{"formula": "monoclinic Ga₃In₃AsN₅", "sg": "#6", "xc": "PET-MAD-S 1.6 (machine-learned potential)", "ΔEf [eV atom⁻¹]": -0.20}